formula  symmetry  system  functional  remark  result
W6Ir5Pt  Pmm2  at 5 GPa  revTPSS  -  density of electronic states g(E) within roughly 0.4 eV on either side of the Fermi level 0.559 states/eV per atom
Ga3Al3N4As2  Pmm2  -  GGA-PBEsol  -  density of electronic states g(E) within roughly 0.4 eV on either side of the Fermi level 0.144 states/eV per atom
SrLa₂Cu₂O₆  I4/mmm, No. 139  -  GGA-PBEsol  -  density of electronic states g(E) within roughly 0.4 eV on either side of the Fermi level 0.163 states/eV per atom
Ga2YB3As6  P3m1  on the lattice of Ga2InB3As6  rev-vdW-DF2  -  density of electronic states g(E) within roughly 0.4 eV on either side of the Fermi level 0.506 states/eV per atom
W2MoS6O3  Cmmm  -  r²SCAN  -  density of electronic states g(E) within roughly 0.4 eV on either side of the Fermi level 0.253 states/eV per atom
Nb₃MoS₇Se  P3m1, No. 156  -  LDA  doubtful  density of electronic states g(E) within roughly 0.4 eV on either side of the Fermi level 0.532 states/eV per atom
BaCaMg2Zn2  Amm2  +1% biaxial strain in the (100) plane  GGA-PBE  -  density of electronic states g(E) within roughly 0.4 eV on either side of the Fermi level 0.658 states/eV per atom; average in-plane stress (σxx + σyy)/2 (tensile > 0) 0.504 GPa
PtSSe  P1, No. 1  -  r²SCAN  -  density of electronic states g(E) within roughly 0.4 eV on either side of the Fermi level 0.146 states/eV per atom
ordered Hf₀.₂₅Ti₁.₇₅N  Imm2, No. 44  applied [010]–[001] shear of +0.75%  GGA-PBEsol  -  density of electronic states g(E) within roughly 0.4 eV on either side of the Fermi level 0.499 states/eV per atom; elastic strain energy 0.101 meV/atom; shearing stress (τ) 0.351 GPa
Ti₂PtNiSi₂  P2₁/m, No. 11  applied [100]–[010] shear of +2.25%  AM05  doubtful: the average over energy may be far from the value at the Fermi level itself, and can even change the other way  density of electronic states g(E) within roughly 0.4 eV on either side of the Fermi level 0.510 states/eV per atom
RuH₃  R-3c, No. 167  -  GGA-PBEsol  -  density of electronic states g(E) within roughly 0.4 eV on either side of the Fermi level 0.496 states/eV per atom; highest spin magnetic moment among all atomic sites 0.002 μ_B
LiCuTi4S8  F-43m  +2% uniaxial strain along [111], other dimensions held  GGA-PBE  doubtful  density of electronic states g(E) within roughly 0.4 eV on either side of the Fermi level 0.502 states/eV per atom
LuFe₆Ge₃Si₃  P-6m2, No. 187  in the ferromagnetic phase  r²SCAN  -  density of electronic states g(E) within roughly 0.4 eV on either side of the Fermi level 0.444 states/eV per atom; DOS spin polarization near EF -21.08 %; highest spin magnetic moment among all atomic sites 2.169 μ_B
LuLa₄Sc₃Si₄  C2/m, No. 12  -  GGA-PBEsol  -  density of electronic states g(E) within roughly 0.4 eV on either side of the Fermi level 1.090 states/eV per atom
Zr2Pt2SSe7  P3m1  -  LDA  -  density of electronic states g(E) within roughly 0.4 eV on either side of the Fermi level 0.183 states/eV per atom
WSe₃  P6/mmm, No. 191  -  PW91  -  density of electronic states g(E) within roughly 0.4 eV on either side of the Fermi level 0.741 states/eV per atom
filled skutterudite EuRu₄P₁₂  -  -  r²SCAN  doubtful  density of electronic states g(E) within roughly 0.4 eV on either side of the Fermi level 0.312 states/eV per atom; DOS spin polarization near EF 29.75 %
pyrite-type OsSe₂  -  biaxial ε∥ = -2.4%, (001) plane  GGA-PBEsol  -  density of electronic states g(E) within roughly 0.4 eV on either side of the Fermi level 0.079 states/eV per atom; average in-plane stress (σxx + σyy)/2 (tensile > 0) -11.47 GPa
β-Cu₂P₂O₇  C2/m, No. 12  -  LDA  -  density of electronic states g(E) within roughly 0.4 eV on either side of the Fermi level 0.265 states/eV per atom; DOS spin polarization near EF -10.32 %; highest spin magnetic moment among all atomic sites 0.514 μ_B
Ru₄Rh₂CoNiAl₈  Cmmm, No. 65  -  GGA-PBEsol  -  density of electronic states g(E) within roughly 0.4 eV on either side of the Fermi level 0.436 states/eV per atom
ScCo₄Al₈  I4/mmm, No. 139  +1.6% (110) biaxial strain, out-of-plane dimension fixed  GGA-PBEsol  -  density of electronic states g(E) within roughly 0.4 eV on either side of the Fermi level 0.663 states/eV per atom; elastic strain energy 7.002 meV/atom; average in-plane stress (σxx + σyy)/2 (tensile > 0) 5.068 GPa
Au₅CuSn₆  P-3m1, No. 164  biaxial ε∥ = -1.6%, (0001) plane  PBE+D3  -  density of electronic states g(E) within roughly 0.4 eV on either side of the Fermi level 0.335 states/eV per atom
Hf5ZrN6  P-6m2  -3% biaxial strain in the (0001) plane, other dimensions held  r²SCAN  -  density of electronic states g(E) within roughly 0.4 eV on either side of the Fermi level 0.246 states/eV per atom; average in-plane stress (σxx + σyy)/2 (tensile > 0) -24.39 GPa
Bi₂Se  P-3m1, No. 164  biaxial ε∥ = +1%, (10-10) plane  GGA-PBE  doubtful  density of electronic states g(E) within roughly 0.4 eV on either side of the Fermi level 0.466 states/eV per atom; elastic strain energy 0.801 meV/atom
MgTi2O4  Fd-3m  +1% biaxial strain in the (001) plane  r²SCAN  -  density of electronic states g(E) within roughly 0.4 eV on either side of the Fermi level 0.439 states/eV per atom; DOS spin polarization near EF 78.90 %; highest spin magnetic moment among all atomic sites 0.819 μ_B; elastic strain energy 1.348 meV/atom; average in-plane stress (σxx + σyy)/2 (tensile > 0) 2.174 GPa
MnFeNiO₄  Imma, No. 74  external pressure of 7.5 GPa  GGA-PBE  -  density of electronic states g(E) within roughly 0.4 eV on either side of the Fermi level 0.345 states/eV per atom; highest spin magnetic moment among all atomic sites 3.082 μ_B
ZrMoO₄  P2₁, No. 4  -  r2SCAN+rVV10  -  density of electronic states g(E) within roughly 0.4 eV on either side of the Fermi level 0.386 states/eV per atom
MgAs₂O₅  Cmcm, No. 63  -  SCAN  doubtful  density of electronic states g(E) within roughly 0.4 eV on either side of the Fermi level 0.169 states/eV per atom
ordered Hf₀.₁₂₅Ti₀.₈₇₅Si₀.₈₇₅Ge₀.₁₂₅  Pm, No. 6  external pressure of 1.5 GPa  GGA-PBE  -  density of electronic states g(E) within roughly 0.4 eV on either side of the Fermi level 0.401 states/eV per atom
HfMo₂N₃  P-3m1, No. 164  -  r²SCAN  -  density of electronic states g(E) within roughly 0.4 eV on either side of the Fermi level 0.342 states/eV per atom
Au₂CuSn₃  P-3m1, No. 164  -  GGA-PBEsol  -  density of electronic states g(E) within roughly 0.4 eV on either side of the Fermi level 0.363 states/eV per atom
Co4GaGe3  Pmc21  -  MS2  -  density of electronic states g(E) within roughly 0.4 eV on either side of the Fermi level 0.721 states/eV per atom